Compound	Space group	System	Method	Remark	Result
wurtzite gallium(III) nitride	P6$_3$mc	Li-Be pair (Li$_{i}$–Be$_{Ga}$), charge 0, atom: N with 1 Be at 1.70 Å and 3 Ga at 1.94 to 1.95 Å, 1.7 Å from the defect	PBEsol ΔSCF on r2SCAN geometries	such values missed their lab check	change in nitrogen 1s binding energy from its perfect-crystal value -0.33 eV
IrO$_2$/o-Hf$_{0.5}$Zr$_{0.5}$O$_2$/IrO$_2$ stack in short circuit ((001)-oriented Pca2_1 film, O-terminated (100) electrodes)	-	8 cation planes thick, ordered alloy, rutile IrO2 strained to fit the film, abrupt single-domain model, polarization counted from cubic fluorite, with 1/2 O added for each outermost cation at its top interface, polarized toward the top interface, planes counted from the interface that the polarization points away from	r2SCAN+rVV10	not checked against measurements; an electrode reconstructed	out-of-plane polar shift between the cation and anion sublattices at cation layer 2 0.29 Å; out-of-plane polar shift between the cation and anion sublattices at cation layer 3 0.32 Å; out-of-plane polar shift between the cation and anion sublattices at cation layer 4 0.32 Å; out-of-plane polar shift between the cation and anion sublattices at cation layer 5 0.33 Å; out-of-plane polar shift between the cation and anion sublattices at cation layer 6 0.34 Å; out-of-plane polar shift between the cation and anion sublattices at cation layer 7 0.33 Å
hydrogen diffusion along the CSL heterointerface of Ir(111) and β-phase Si$_3$N$_4$(0001)	-	matched at 25:3 surface cells, rotated by 30°, Si3N4 strained by 3.2% and 3.2%	GGA-PBEsol	the same calculation in r2SCAN missed its lab check; an idealized interface; some host atoms leave their sites in the lowest form	energy of the H interstitial relative to the lowest-energy H configuration there 0.00 eV
diamond cubic Si	Fd-3m	Bi on Si's site next to C on Si's site, charge 0, spin 1/2, about C3v symmetry, nucleus: Si with 4 Si at 2.35 to 2.36 Å, 5.6 Å from the atom with the most spin, mean of 3 alike	DD-PBE0 on HSE06 geometries	-	net unpaired spin inside the atomic Voronoi polyhedron 0.009 electrons